Computed values

Ni$_{12}$Al$_4$C (space group P4/mmm, no. 123) by r2SCAN → bulk modulus 202 GPa
Mn$_2$FeGa$_3$ (space group Cmce, no. 64) by r2SCAN → mean atoms-in-molecules (AIM) charge on Mn 0.34 e, mean atoms-in-molecules (AIM) charge on Fe 0.07 e, mean atoms-in-molecules (AIM) charge on Ga -0.25 e
LaFe$_5$Ga$_7$ (space group Imm2, no. 44) by r2SCAN → Ga 4s orbital occupancy per atom 1.1, centre of gravity of the occupied Ga 4s states with respect to the Fermi energy -6.73 eV, Ga 4p orbital occupancy per atom 2.3, centre of gravity of the occupied Ga 4p states with respect to the Fermi energy -3.87 eV
Ca$_2$Ni$_3$Ga (space group P6$_3$/mmc, no. 194) by r2SCAN → elastic tensor component C$_{11}$ 152 GPa, elastic tensor component C$_{12}$ 52.4 GPa, elastic tensor component C$_{13}$ 61.2 GPa, elastic tensor component C$_{33}$ 153 GPa, elastic tensor component C$_{44}$ 27.2 GPa
Bi2InS4F (space group C2/m) by r2SCAN shifted to the HSE06 gap → principal refractive index at 589 nm (axis inclined 55° to c) 2.79, index of refraction at 19° to the a-axis for a wavelength of 589 nm 3.11, index of refraction for b-polarized light (589 nm) 3.16
Sc2V4Cu3C3 (space group C2/c) by r2SCAN → mean atoms-in-molecules (AIM) charge on Sc 1.63 e, mean atoms-in-molecules (AIM) charge on V 1.21 e, mean atoms-in-molecules (AIM) charge on Cu -0.86 e, mean atoms-in-molecules (AIM) charge on C -1.84 e
NiRuIr$_4$ (space group Pmmm, no. 47) by r2SCAN → unsigned quadrupole coupling constant (QCC) of Ru 26.0 MHz, highest ν$_{NQR}$(Ru) 7.63 MHz
CsLuMnSe$_3$ (space group Cmcm, no. 63) by r2SCAN+rVV10 shifted to the HSE06 gap → direct optical absorption onset E$_{onset}$ at 1 μm⁻¹ 3.24 eV, theoretical onset energy in excess of the band gap E$_g$ 0.19 eV, direct optical absorption onset E$_{onset}$ at 10 μm⁻¹ 3.32 eV, absorption coefficient at 589 nm from direct transitions 0.00 per μm, ideal PCE at 0.5 μm absorber thickness (direct transitions only) 2.6 %
CsP$_2$AtO$_8$ (space group C2/m, no. 12) by r2SCAN shifted to the HSE06 gap → refractive index n (λ → ∞) 1.80, high-frequency dielectric constant 3.25, n(589 nm) 1.85, birefringence in the long-wavelength limit 0.073, optical birefringence at 589 nm 0.088, Abbe number 23
Ba$_2$Ir$_{12}$Si$_7$ (space group P$\bar{6}$, no. 174) by r2SCAN → mean atoms-in-molecules (AIM) charge on Ba 1.19 e, mean atoms-in-molecules (AIM) charge on Ir -0.94 e, mean atoms-in-molecules (AIM) charge on Si 1.26 e
Ni9GaAs2 (space group P4/mmm) by r2SCAN → CIE L* 86, CIELAB a* 0.00, color parameter b* 10, colour coordinate C* (CIELAB) 10
C10H5FO3 (space group P-1) by r2SCAN+rVV10 → elastic tensor component C$_{44}$ 7.3 GPa, elastic tensor component C$_{55}$ 8.7 GPa, elastic tensor component C$_{66}$ 14.3 GPa, elastic tensor component C$_{14}$ 0.4 GPa, elastic tensor component C$_{15}$ 3.4 GPa, elastic tensor component C$_{16}$ -9.5 GPa
NbNi$_2$TeSe$_2$ (space group P2$_1$/m, no. 11) by r2SCAN+rVV10 → bare intraband plasma frequency ħω_p 1.92 eV, minimum Drude plasma frequency over polarization directions 1.20 eV, lowest plasmon frequency 19.08 eV, percentage of solar radiation absorbed by an opaque slab 59 %, visible transmittance T$_{vis}$ at a film thickness of 10 nm 32 %, spectral extent of optical hyperbolicity 0.00 eV
Mg4RhPtGe2 (space group P-6m2) by r2SCAN → theoretical band gap 0.00 eV
C5H8AgBrN2 (space group C2/c) by r2SCAN+rVV10 → electron DOS mass m$_{de}$ 2.2 m0, N$_C$ (300 K) 8e+19 cm⁻³, energy separation to the next conduction band 1.09 eV, effective mass (holes) 10 m0, hole density-of-states effective mass 9.7 m0, valence-band effective DOS at 300 K 7.5e+20 cm⁻³
Eu$_2$Pt$_3$CuSi$_4$ (space group P$\bar{4}$m2, no. 115) by r2SCAN → magnetic moment per atom 0.00 μB per atom
MgCr$_2$Ge$_4$O$_{12}$ (space group C2, no. 5) by r2SCAN+U → bulk modulus 120 GPa
wurtzite BeO (space group P63mc) by r2SCAN shifted to the HSE06 gap → direct optical absorption onset E$_{onset}$ at 1 μm⁻¹ 9.60 eV, theoretical onset energy in excess of the band gap E$_g$ 0.02 eV, direct optical absorption onset E$_{onset}$ at 10 μm⁻¹ 9.95 eV, absorption coefficient at 589 nm from direct transitions 0.00 per μm, ideal PCE at 0.5 μm absorber thickness (direct transitions only) 0.0 %
Sr$_2$Pt$_4$Si$_3$Sb (space group P$\bar{4}$m2, no. 115) by r2SCAN → bare intraband plasma frequency ħω_p 4.67 eV, minimum Drude plasma frequency over polarization directions 2.32 eV, lowest plasmon frequency 15.50 eV, plasmonic quality factor −ε$_1$/ε$_2$ at 633 nm 0.59, percentage of solar radiation absorbed by an opaque slab 37 %, visible transmittance T$_{vis}$ at a film thickness of 10 nm 32 %
CaAu$_3$Ge (space group P4/nmm, no. 129) by r2SCAN → shear modulus 20.9 GPa, E 57.9 GPa, Poisson's coefficient ν 0.39, theoretical density 11.1 g/cm³, bulk modulus of elasticity 80.7 GPa, universal elastic anisotropy index 0.94
LiCe$_2$Ir$_4$Si$_3$ (space group P$\bar{4}$m2, no. 115) by r2SCAN → minimum Ir–Si interatomic distance 2.39 Å, minimum Li–Ir interatomic distance 2.48 Å, minimum Ce–Ir interatomic distance 3.08 Å
Zr$_2$NiIr (space group P2$_1$/m, no. 11) by r2SCAN → interband ε$_2$ at 3 eV 16, interband ε$_2$ at 5 eV 12
Cr(SO$_4$)$_2$ (space group C2/m, no. 12) by r2SCAN+U+rVV10 → magnetic moment per atom 0.18 μB per atom
PtSbS$_4$ (space group C2/m, no. 12) by r2SCAN+rVV10 → formation energy -0.28 eV/atom
Ra$_2$LuSbO$_6$ (space group Fm$\bar{3}$m, no. 225) by r2SCAN → mean Bader basin volume V$_{Bader}$ of Ra 24.7 Å^3, mean Bader basin volume V$_{Bader}$ of Lu 11.6 Å^3, mean Bader basin volume V$_{Bader}$ of Sb 8.9 Å^3, mean Bader basin volume V$_{Bader}$ of O 13.5 Å^3
CuTiO3 (space group P-1) by r2SCAN → electron effective mass along an axis tilted 6 degrees from [11$\bar{1}$] 2.0 m0, m$_e$* at 19° from c 4.0 m0, electron effective mass along an axis tilted 22 degrees from [1$\bar{1}$1] 8.4 m0
YMgCu$_2$ (space group Amm2, no. 38) by r2SCAN → ε$_1$ at 633 nm -12, Im(ε) at 633 nm 14
Ti$_{11}$Co$_4$Pt$_9$ (space group P2/m, no. 10) by r2SCAN → worst-axis resistivity scaling figure of merit ρ$_0$ × λ 34.3 ×10⁻¹⁶ Ω m², current spin polarization -1 %
Hf$_3$Co$_2$Ir (space group Cmmm, no. 65) by r2SCAN → electronic density of states N(E$_F$) with SO coupling 0.46 per eV per atom, spin-orbit-corrected cohesive energy E$_{coh}$ 6.26 eV/atom
BaSr$_4$Ca$_8$ (space group C2/m, no. 12) by r2SCAN → mean Bader basin volume V$_{Bader}$ of Ba 45.0 Å^3, mean Bader basin volume V$_{Bader}$ of Sr 35.1 Å^3, mean Bader basin volume V$_{Bader}$ of Ca 56.0 Å^3
ZrCu$_2$Zn$_9$ (space group P6/mmm, no. 191) by r2SCAN → mean Bader basin volume V$_{Bader}$ of Zr 15.9 Å^3, mean Bader basin volume V$_{Bader}$ of Cu 13.3 Å^3, mean Bader basin volume V$_{Bader}$ of Zn 14.4 Å^3
NaUSb$_2$S$_6$ (space group R3, no. 146) by r2SCAN+rVV10 → U atomic magnetic moment μ(U) 1.21 μB